Task: estimate the revPBE result for a neutral Se vacancy (site 5 of 5) in Mo4Se5S3 [Cm] (24-atom cell, from the pure elements) (remark: doubtful: it includes the strain energy of another functional's geometry).
Answer: E_f 2.39 eV

Task: estimate the GGA-PBE result for a neutral titanium antisite on the aluminum site (site 5 of 5) in orthorhombic TiCuAl4 [Cmmm] (24-site supercell, all Δμ = 0 relative to the elemental phases).
Answer: E_f 0.63 eV

Q: What does GGA-PBEsol give for a neutral phosphorus vacancy defect in rhombohedral K4ZnP2 [R-3m] (+1% biaxial (0001) strain, 28-atom supercell, elemental reference states)?
A: The E_f is 2.48 eV.

Q: What does PET-MAD-S 1.6 (machine-learned potential) give for a neutral lithium self-interstitial in hexagonal LiRh [P-6m2] (Li-rich environment, 36 atoms per supercell)?
A: The E_f is 1.02 eV.

Q: What does LDA give for a neutral zinc vacancy defect in trigonal MgZnO2 [P3m1] (36-site supercell, all Δμ = 0 relative to the elemental phases) (remark: doubtful: it includes the strain energy of another functional's geometry)?
A: The E_f is 6.09 eV.

Q: What does MACE-MPA-0 (machine-learned potential) give for a neutral Te vacancy (site 1 of 5) in Ge6SeTe5 [Cm] (36-atom cell, from the pure elements)?
A: The E_f is 2.06 eV.

Q: What does r2SCAN+rVV10 give for a neutral tungsten antisite on the molybdenum site in hexagonal MoWS4 [P-6m2] (24-site supercell, all Δμ = 0 relative to the elemental phases) (remark: doubtful: it includes the strain energy of another functional's geometry)?
A: The E_f is 0.25 eV.

Task: estimate the GGA-PBE result for a neutral Si-on-Zn antisite in MgZnSiO4 [Imma] (28-atom cell, from the pure elements).
Answer: E_f 1.08 eV